Computed values

r2SCAN + SOC run on TaTe4 (space group No. 124), electrons in the conduction band (remark: The undoped crystal's own electrons and holes change the coefficient by 10 μV/K or more up to 10²¹ per cm³ at 300 K, up to 10²¹ at 600 K and up to 10²¹ at 900 K, and the second set's often at heavier doping and lower temperature too. Those values hang on the overlap, and on giving electrons and holes the same relaxation time. r2SCAN can close a real gap. HSE06 gives these bands no gap) finished: 900 K Seebeck coefficient when doped to 1e+18 carriers per cubic centimeter = -13 μV/K, 900 K Seebeck coefficient when doped to 1e+19 carriers per cubic centimeter = -13 μV/K, 900 K Seebeck coefficient when doped to 1e+20 carriers per cubic centimeter = -12 μV/K, 900 K Seebeck coefficient when doped to 1e+21 carriers per cubic centimeter = -6 μV/K
r2SCAN + SOC run on K3(SeO4)F (space group No. 140), electrons in the conduction band finished: 900 K Seebeck coefficient when doped to 1e+18 carriers per cubic centimeter = -584 μV/K, 900 K Seebeck coefficient when doped to 1e+19 carriers per cubic centimeter = -387 μV/K, 900 K Seebeck coefficient when doped to 1e+20 carriers per cubic centimeter = -198 μV/K, 900 K Seebeck coefficient when doped to 1e+21 carriers per cubic centimeter = -59 μV/K
r2SCAN + SOC run on BaSrMgAs2 (space group No. 36), electrons in the conduction band finished: 900 K Seebeck coefficient when doped to 1e+18 carriers per cubic centimeter = -553 μV/K, 900 K Seebeck coefficient when doped to 1e+19 carriers per cubic centimeter = -358 μV/K, 900 K Seebeck coefficient when doped to 1e+20 carriers per cubic centimeter = -179 μV/K, 900 K Seebeck coefficient when doped to 1e+21 carriers per cubic centimeter = -89 μV/K
r2SCAN + SOC run on CdV2O6 (space group No. 12), electrons in the conduction band finished: 900 K Seebeck coefficient when doped to 1e+18 carriers per cubic centimeter = -848 μV/K, 900 K Seebeck coefficient when doped to 1e+19 carriers per cubic centimeter = -649 μV/K, 900 K Seebeck coefficient when doped to 1e+20 carriers per cubic centimeter = -451 μV/K, 900 K Seebeck coefficient when doped to 1e+21 carriers per cubic centimeter = -254 μV/K